Task: estimate the hybrid DFT (HSE06) result for the (010) facet of orthorhombic intermetallic Nb3Pd [#65] (4.4-Å-thick slab) (remark: doubtful: it includes the strain energy of another functional's geometry).
Answer: surface energy 2.17 J/m²

Task: estimate the r²SCAN+SOC result for the (001) facet of monoclinic intermetallic Ag4Zn2Ga5 [#12] (18.9-Å-thick slab) (remark: doubtful: it includes the strain energy of another functional's geometry).
Answer: surface energy 0.92 J/m²

Task: estimate the hybrid DFT (HSE06) result for the (110) surface of Y4CoAg [C2/c] (13.5 Å film) (remark: doubtful: it includes the strain energy of another functional's geometry).
Answer: surface energy 0.80 J/m²

Task: estimate the HISS result for the (0001) surface of Pd2TeSe6 [P-31m] (19.4 Å film) (remark: doubtful: it includes the strain energy of another functional's geometry).
Answer: surface energy 0.08 J/m²

As measured, Fe2O3 (haematite, R-3c) has a mean surface energy of 1.357 J/m² (surface free energy in vacuo).
Task: estimate the rigid-ion Morse (force field) result for the (11-20) facet of hematite (Fe2O3) (4.7-Å-thick slab).
Answer: surface energy 3.66 J/m²

Task: estimate the DFT (LDA) result for the (110) facet of tetragonal intermetallic VPd [#123] (9.4-Å-thick slab) (remark: doubtful: it includes the strain energy of another functional's geometry).
Answer: surface energy 2.68 J/m²

Q: What does DFT-PBEsol give for the (010) facet of monoclinic Bi3SbSe6 [#11] (8.2-Å-thick slab)?
A: The surface energy is 0.28 J/m².

Q: What does DFT (r2SCAN) give for the (11-20) facet of trigonal AtCoO6Ra [#149] (10.4-Å-thick slab)?
A: The surface energy is 0.74 J/m².

Task: estimate the hybrid DFT (HSE06) result for the (100) facet of orthorhombic lead tin sulfide PbSnS2 [#59] (6.2-Å-thick slab) (remark: doubtful: it includes the strain energy of another functional's geometry).
Answer: surface energy 0.49 J/m²

Task: estimate the DFT (r2SCAN) result for the (101) facet of tetragonal intermetallic Sc3Mo4 [#139] (9.4-Å-thick slab).
Answer: surface energy 2.17 J/m²

Q: What does vdW-DF-C09 give for the (11-20) facet of rhombohedral intermetallic Ru2IrCo4 [#160] (5.2-Å-thick slab) (remark: doubtful: it includes the strain energy of another functional's geometry)?
A: The surface energy is 3.33 J/m².

Q: What does DFT-PBEsol give for the (100) facet of tetragonal barium cobalt silicide BaCo2Si2 [#139] (7.8-Å-thick slab)?
A: The surface energy is 1.33 J/m².

Task: estimate the HISS result for the (110) facet of orthorhombic CNTa2 [#36] (8.2-Å-thick slab) (remark: doubtful: it includes the strain energy of another functional's geometry).
Answer: surface energy 2.98 J/m²

Q: What does DFT (r2SCAN) give for the (010) surface of Li2Ba2ZrS5 [C2/m] (8.0 Å film)?
A: The surface energy is 0.57 J/m².

Q: What does DFT (r2SCAN) give for the (11-20) facet of trigonal AsClCu2 [#156] (6.6-Å-thick slab)?
A: The surface energy is 0.07 J/m².

Task: estimate the DFT-PBEsol result for the (010) facet of monoclinic AlBa2PSi [#11] (4.3-Å-thick slab).
Answer: surface energy 0.45 J/m²

Q: What does SevenNet-l3i5 (machine-learned potential) give for the (001) surface of PdHg [P213] (5.2 Å film)?
A: The surface energy is 0.67 J/m².

Q: What does PBEsol+SOC give for the (100) surface of PrCu2Sn2 [P4/nmm] (6.6 Å film)?
A: The surface energy is 1.09 J/m².

Task: estimate the r²SCAN+SOC result for the (100) facet of orthorhombic GeO3Zn [#62] (7.6-Å-thick slab) (remark: doubtful: it includes the strain energy of another functional's geometry).
Answer: surface energy 1.22 J/m²

Q: What does PET-MAD-S 1.6 (machine-learned potential) give for the (10-11) facet of rhombohedral intermetallic WPd4 [#166] (9.5-Å-thick slab)?
A: The surface energy is 1.99 J/m².

Task: estimate the BLYP result for the (010) facet of monoclinic beryllium mercury telluride BeHg5Te6 [#8] (6.7-Å-thick slab) (remark: doubtful: it includes the strain energy of another functional's geometry).
Answer: surface energy 0.02 J/m²

Task: estimate the HISS result for the (110) surface of Y2NiZn [P4/mmm] (4.8 Å film) (remark: doubtful: it includes the strain energy of another functional's geometry).
Answer: surface energy 1.10 J/m²

Q: What does DFT-PBEsol give for the (11-20) facet of trigonal intermetallic SrMgCu2Ga2 [#164] (4.3-Å-thick slab)?
A: The surface energy is 1.01 J/m².

Task: estimate the DFT-PBEsol result for the (10-11) facet of rhombohedral intermetallic Co2Cu2Al [#166] (4.4-Å-thick slab).
Answer: surface energy 1.99 J/m²

Q: What does r²SCAN+SOC give for the (11-20) facet of rhombohedral intermetallic La2Rh [#166] (4.2-Å-thick slab) (remark: doubtful: it includes the strain energy of another functional's geometry)?
A: The surface energy is 0.96 J/m².

Q: What does DFT (LDA) give for the (100) facet of orthorhombic ruthenium iron silicide RuFeSi [#63] (7.6-Å-thick slab) (remark: doubtful: it includes the strain energy of another functional's geometry)?
A: The surface energy is 2.87 J/m².

Task: estimate the DFT (r2SCAN) result for the (100) facet of tetragonal intermetallic YTaAl [#129] (8.1-Å-thick slab).
Answer: surface energy 1.70 J/m²

Task: estimate the DFT-PBEsol result for the (001) facet of cubic aluminum selenide Al5Se8 [#216] (15.6-Å-thick slab).
Answer: surface energy 0.16 J/m²

Q: What does MEAM (force field) give for the (110) facet of tetragonal intermetallic Co2Ni [#139] (5.2-Å-thick slab)?
A: The surface energy is 2.00 J/m².

Q: What does DFT (r2SCAN) give for the (100) facet of tetragonal intermetallic La2Rh2In [#127] (11.4-Å-thick slab)?
A: The surface energy is 1.04 J/m².

Task: estimate the vdW-DF2 result for the (311) facet of L12 Rh3Sc (7.0-Å-thick slab) (remark: doubtful: it includes the strain energy of another functional's geometry).
Answer: surface energy 1.72 J/m²

Q: What does DFT (r2SCAN) give for the (0001) surface of Au6GeBi2 [P-3m1] (5.8 Å film) (remark: doubtful: it includes the strain energy of another functional's geometry)?
A: The surface energy is 0.57 J/m².